| formula | symmetry | system | functional | calculated E_gap [eV] | measured |
|---|---|---|---|---|---|
| NiHfGe | F-43m | - | PBE0 | 1.41 | - |
| ScAlN2 | P4/mmm | -0.5% uniaxial strain along [110] | GLLB-SC | 2.22 | - |
| rhombohedral TiBaO3 | - | at 7.5 GPa | HSE06 | 3.40 | TiBaO3 (tetragonal, P4mm) at ambient pressure: band gap = 3.3 eV |
| Ag3KBr4 | Pm-3m | - | r²SCAN | 1.31 | - |